Calculations on Cs₂HgSnTe₄ in P4/nbm with r2SCAN+rVV10 yield a κL along a at room temperature (BTE, r2SCAN) of 0.50 W/(m K), a component of the lattice thermal conductivity tensor along b at room temperature (DFT-r2SCAN, BTE) of 0.50 W/(m K), a lattice thermal conductivity κL in the c direction at room temperature from the phonon BTE with the r2SCAN functional of 0.83 W/(m K), a MFP below which phonons contribute 50% of κ_lat at room temperature (r²SCAN, BTE) of 15.7 nm, an isotopically pure average lattice thermal conductivity at room temperature (r2SCAN, BTE) of 0.61 W/(m K) and a 4ph scattering rate Γ_4ph normalised by the total rate for heat-carrying modes at room temperature (BTE with r2SCAN force constants) of 14.0 %.

Calculations on NiPtO3 in R-3 with r2SCAN (remark: without scattering by spins) yield a κL along a at room temperature (BTE, r2SCAN) of 29.13 W/(m K), a component of the lattice thermal conductivity tensor along b at room temperature (DFT-r2SCAN, BTE) of 29.13 W/(m K), a lattice thermal conductivity κL in the c direction at room temperature from the phonon BTE with the r2SCAN functional of 19.32 W/(m K), an isotopically pure average lattice thermal conductivity at room temperature (r2SCAN, BTE) of 26.22 W/(m K) and a maximum directional lattice thermal conductivity at room temperature from the Boltzmann transport equation with r2SCAN of 29.13 W/(m K).

Calculations on WMoTe2S2 in Pmn21 with r2SCAN+rVV10 (remark: without scattering by electrons) yield a κL along a at room temperature (BTE, r2SCAN) of 17.80 W/(m K), a component of the lattice thermal conductivity tensor along b at room temperature (DFT-r2SCAN, BTE) of 14.73 W/(m K), a lattice thermal conductivity κL in the c direction at room temperature from the phonon BTE with the r2SCAN functional of 2.10 W/(m K), an isotopically pure average lattice thermal conductivity at room temperature (r2SCAN, BTE) of 11.86 W/(m K) and a maximum directional lattice thermal conductivity at room temperature from the Boltzmann transport equation with r2SCAN of 17.80 W/(m K).

Calculations on Cd4BeTe5 in I-4 with r2SCAN+rVV10 yield a κL along a at room temperature (BTE, r2SCAN) of 3.84 W/(m K), a component of the lattice thermal conductivity tensor along b at room temperature (DFT-r2SCAN, BTE) of 3.84 W/(m K), a lattice thermal conductivity κL in the c direction at room temperature from the phonon BTE with the r2SCAN functional of 3.25 W/(m K), a MFP below which phonons contribute 50% of κ_lat at room temperature (r²SCAN, BTE) of 185.9 nm, an isotopically pure average lattice thermal conductivity at room temperature (r2SCAN, BTE) of 3.68 W/(m K) and a 4ph scattering rate Γ_4ph normalised by the total rate for heat-carrying modes at room temperature (BTE with r2SCAN force constants) of 17.8 %.

With r2SCAN, we obtain for Ba₂Sn₃O₈ in C2/m a κL along a at room temperature (BTE, r2SCAN) of 5.23 W/(m K), a component of the lattice thermal conductivity tensor along b at room temperature (DFT-r2SCAN, BTE) of 6.49 W/(m K), a lattice thermal conductivity κL in the c direction at room temperature from the phonon BTE with the r2SCAN functional of 8.00 W/(m K), a MFP below which phonons contribute 50% of κ_lat at room temperature (r²SCAN, BTE) of 61.9 nm, an isotopically pure average lattice thermal conductivity at room temperature (r2SCAN, BTE) of 6.62 W/(m K) and a 4ph scattering rate Γ_4ph normalised by the total rate for heat-carrying modes at room temperature (BTE with r2SCAN force constants) of 3.6 %.

Calculations on Cu2CdSiTe2Se2 in Fmm2 with r2SCAN+rVV10 yield a κL along a at room temperature (BTE, r2SCAN) of 3.44 W/(m K), a component of the lattice thermal conductivity tensor along b at room temperature (DFT-r2SCAN, BTE) of 3.35 W/(m K), a lattice thermal conductivity κL in the c direction at room temperature from the phonon BTE with the r2SCAN functional of 2.79 W/(m K), a MFP below which phonons contribute 50% of κ_lat at room temperature (r²SCAN, BTE) of 98.9 nm, an isotopically pure average lattice thermal conductivity at room temperature (r2SCAN, BTE) of 3.22 W/(m K) and a 4ph scattering rate Γ_4ph normalised by the total rate for heat-carrying modes at room temperature (BTE with r2SCAN force constants) of 17.1 %.

With r2SCAN, we obtain for SrPtTeO₆ in P312 a κL along a at room temperature (BTE, r2SCAN) of 12.65 W/(m K), a component of the lattice thermal conductivity tensor along b at room temperature (DFT-r2SCAN, BTE) of 12.65 W/(m K), a lattice thermal conductivity κL in the c direction at room temperature from the phonon BTE with the r2SCAN functional of 4.39 W/(m K), a MFP below which phonons contribute 50% of κ_lat at room temperature (r²SCAN, BTE) of 37.4 nm, an isotopically pure average lattice thermal conductivity at room temperature (r2SCAN, BTE) of 9.99 W/(m K) and a 4ph scattering rate Γ_4ph normalised by the total rate for heat-carrying modes at room temperature (BTE with r2SCAN force constants) of 4.6 %.

Calculations on Sr₂Bi₂O₅ in Pnma with r2SCAN yield a κL along a at room temperature (BTE, r2SCAN) of 1.81 W/(m K), a component of the lattice thermal conductivity tensor along b at room temperature (DFT-r2SCAN, BTE) of 3.29 W/(m K), a lattice thermal conductivity κL in the c direction at room temperature from the phonon BTE with the r2SCAN functional of 3.84 W/(m K), a MFP below which phonons contribute 50% of κ_lat at room temperature (r²SCAN, BTE) of 44.4 nm, an isotopically pure average lattice thermal conductivity at room temperature (r2SCAN, BTE) of 2.99 W/(m K) and a 4ph scattering rate Γ_4ph normalised by the total rate for heat-carrying modes at room temperature (BTE with r2SCAN force constants) of 5.9 %.

Calculations on PmCu₂BS₄ in Ama2 with r2SCAN yield a κL along a at room temperature (BTE, r2SCAN) of 0.98 W/(m K), a component of the lattice thermal conductivity tensor along b at room temperature (DFT-r2SCAN, BTE) of 0.92 W/(m K), a lattice thermal conductivity κL in the c direction at room temperature from the phonon BTE with the r2SCAN functional of 0.89 W/(m K), a MFP below which phonons contribute 50% of κ_lat at room temperature (r²SCAN, BTE) of 13.0 nm, an isotopically pure average lattice thermal conductivity at room temperature (r2SCAN, BTE) of 0.94 W/(m K) and a 4ph scattering rate Γ_4ph normalised by the total rate for heat-carrying modes at room temperature (BTE with r2SCAN force constants) of 17.4 %.

With r2SCAN+rVV10, we obtain for Ag₃Cd₃Ga₁₁Te₂₀ in R3 a κL along a at room temperature (BTE, r2SCAN) of 0.57 W/(m K), a component of the lattice thermal conductivity tensor along b at room temperature (DFT-r2SCAN, BTE) of 0.57 W/(m K), a lattice thermal conductivity κL in the c direction at room temperature from the phonon BTE with the r2SCAN functional of 0.62 W/(m K), a MFP below which phonons contribute 50% of κ_lat at room temperature (r²SCAN, BTE) of 96.7 nm, an isotopically pure average lattice thermal conductivity at room temperature (r2SCAN, BTE) of 0.59 W/(m K) and a 4ph scattering rate Γ_4ph normalised by the total rate for heat-carrying modes at room temperature (BTE with r2SCAN force constants) of 22.0 %.

Calculations on PtHfO₄ in Pmn2₁ with r2SCAN yield a κL along a at room temperature (BTE, r2SCAN) of 39.30 W/(m K), a component of the lattice thermal conductivity tensor along b at room temperature (DFT-r2SCAN, BTE) of 18.88 W/(m K), a lattice thermal conductivity κL in the c direction at room temperature from the phonon BTE with the r2SCAN functional of 21.14 W/(m K), a MFP below which phonons contribute 50% of κ_lat at room temperature (r²SCAN, BTE) of 88.5 nm, an isotopically pure average lattice thermal conductivity at room temperature (r2SCAN, BTE) of 26.61 W/(m K) and a 4ph scattering rate Γ_4ph normalised by the total rate for heat-carrying modes at room temperature (BTE with r2SCAN force constants) of 3.1 %.

With r2SCAN+rVV10, we obtain for In₂GeTe in I4̄2d a κL along a at room temperature (BTE, r2SCAN) of 5.63 W/(m K), a component of the lattice thermal conductivity tensor along b at room temperature (DFT-r2SCAN, BTE) of 5.63 W/(m K), a lattice thermal conductivity κL in the c direction at room temperature from the phonon BTE with the r2SCAN functional of 4.90 W/(m K), a MFP below which phonons contribute 50% of κ_lat at room temperature (r²SCAN, BTE) of 96.4 nm, an isotopically pure average lattice thermal conductivity at room temperature (r2SCAN, BTE) of 5.45 W/(m K) and a 4ph scattering rate Γ_4ph normalised by the total rate for heat-carrying modes at room temperature (BTE with r2SCAN force constants) of 22.6 %.

Calculations on GeSbSe in C2/m with r2SCAN+rVV10 yield a κL along a at room temperature (BTE, r2SCAN) of 1.23 W/(m K), a component of the lattice thermal conductivity tensor along b at room temperature (DFT-r2SCAN, BTE) of 5.80 W/(m K), a lattice thermal conductivity κL in the c direction at room temperature from the phonon BTE with the r2SCAN functional of 2.49 W/(m K), a MFP below which phonons contribute 50% of κ_lat at room temperature (r²SCAN, BTE) of 25.3 nm, an isotopically pure average lattice thermal conductivity at room temperature (r2SCAN, BTE) of 3.24 W/(m K) and a 4ph scattering rate Γ_4ph normalised by the total rate for heat-carrying modes at room temperature (BTE with r2SCAN force constants) of 19.3 %.

With r2SCAN, we obtain for Zn₃TeS₂ in Cc a κL along a at room temperature (BTE, r2SCAN) of 14.67 W/(m K), a component of the lattice thermal conductivity tensor along b at room temperature (DFT-r2SCAN, BTE) of 12.56 W/(m K), a lattice thermal conductivity κL in the c direction at room temperature from the phonon BTE with the r2SCAN functional of 13.84 W/(m K), a MFP below which phonons contribute 50% of κ_lat at room temperature (r²SCAN, BTE) of 219.0 nm, an isotopically pure average lattice thermal conductivity at room temperature (r2SCAN, BTE) of 14.42 W/(m K) and a 4ph scattering rate Γ_4ph normalised by the total rate for heat-carrying modes at room temperature (BTE with r2SCAN force constants) of 16.9 %.

Calculations on ZrTiRu2Rh2Al2 in R-3m with r2SCAN (remark: without scattering by electrons; metallic, and in good metals electrons carry most of the heat; the lattice part leaves out scattering by electrons, so may be too high) yield a κL along a at room temperature (BTE, r2SCAN) of 18.75 W/(m K), a component of the lattice thermal conductivity tensor along b at room temperature (DFT-r2SCAN, BTE) of 18.75 W/(m K), a lattice thermal conductivity κL in the c direction at room temperature from the phonon BTE with the r2SCAN functional of 18.92 W/(m K), an isotopically pure average lattice thermal conductivity at room temperature (r2SCAN, BTE) of 20.06 W/(m K) and a maximum directional lattice thermal conductivity at room temperature from the Boltzmann transport equation with r2SCAN of 18.92 W/(m K).

Calculations on TlCuSe₄ in P2₁/c with r2SCAN+rVV10 yield a κL along a at room temperature (BTE, r2SCAN) of 0.29 W/(m K), a component of the lattice thermal conductivity tensor along b at room temperature (DFT-r2SCAN, BTE) of 0.54 W/(m K), a lattice thermal conductivity κL in the c direction at room temperature from the phonon BTE with the r2SCAN functional of 0.26 W/(m K), a MFP below which phonons contribute 50% of κ_lat at room temperature (r²SCAN, BTE) of 6.3 nm, an isotopically pure average lattice thermal conductivity at room temperature (r2SCAN, BTE) of 0.37 W/(m K) and a 4ph scattering rate Γ_4ph normalised by the total rate for heat-carrying modes at room temperature (BTE with r2SCAN force constants) of 21.0 %.